We ran r2SCAN+rVV10 on Na2HgSn (Cmcm) and found that its enthalpy of formation is -0.2 eV/atom.

When triclinic BaNi2O6Ti (P1, no. 1) is calculated with r2SCAN+U, the enthalpy of formation is -2.2 eV/atom.

When monoclinic BiSbSe3 (P2_1/m, no. 11) is calculated with hybrid DFT (HSE06), the calculated bandgap energy is 0.8 eV.

In experiments on NiFe2O4 (Fd-3m), the shear modulus is 73.4 GPa (polycrystal, 298 K) and the Young's modulus is 180 GPa. We ran r2SCAN+U on tetragonal nickel ferrite (P4_122, no. 91) and found that its shear elastic modulus is 75 GPa and its modulus of elasticity in tension is 201 GPa.

We ran r2SCAN+rVV10 on Mg4BAsSe4 (Pca21) (no spin) and found that its enthalpy of formation is -1.1 eV/atom.

We ran DFT (r2SCAN) on trigonal La2Mg3N4 (P3m1, no. 156) and found that its density is 4.89 g/cm³, its energy above the lowest-energy combination of other phases is 90 meV atom⁻¹ and its cohesive energy is 4.67 eV/atom.

We ran DFT (r2SCAN) on Li4SbN3 (Ibca) and found that its density is 3.72 g/cm³, its energy above the lowest-energy combination of other phases is 30 meV atom⁻¹ and its cohesive energy is 3.35 eV/atom.

We ran DFT (r2SCAN) on orthorhombic Ge2La2N5V (P2_12_12_1, no. 19) and found that its density is 5.71 g/cm³, its energy above the lowest-energy combination of other phases is 72 meV atom⁻¹ and its cohesive energy is 5.44 eV/atom.

When triclinic Al3O6Sc (P-1, no. 2) is calculated with DFT (r2SCAN), the density is 3.90 g/cm³, the energy above the lowest-energy combination of other phases is 24 meV atom⁻¹ and the cohesive energy is 6.61 eV/atom.

When orthorhombic Rh2SbTe6 (Pmn2_1, no. 31) is calculated with r2SCAN+rVV10, the density is 7.50 g/cm³, the energy above the lowest-energy combination of other phases is 51 meV atom⁻¹, the cohesive energy is 3.59 eV/atom and the D(E_F) is 0.29 per eV per atom.

We ran DFT (r2SCAN) on hexagonal SnSrZn (P6_3/mmc, no. 194) and found that its compression modulus is 43 GPa.

We ran DFT (r2SCAN) on Sn3Ge5 (I4/mmm) and found that its enthalpy of formation is 0.3 eV/atom.

When the (211) surface plane of cubic CoFe6Pt (Pm-3, no. 200) is calculated with DFT (r2SCAN), the work function is 4.3 eV.

When the (10-10) surface plane of hexagonal tungsten trioxide (P6_3, no. 173) is calculated with r2SCAN+rVV10, the surface energy per unit area is 0.8 J/m2.

When monoclinic CoI7TiY (C2/m, no. 12) is calculated with r2SCAN+U+rVV10, the density is 4.93 g/cm³ and the energy above the lowest-energy combination of other phases is 46 meV atom⁻¹.

We ran DFT (r2SCAN) on the (110) surface plane of chalcopyrite-type zinc germanium phosphide and found that its ionization energy is 5.5 eV.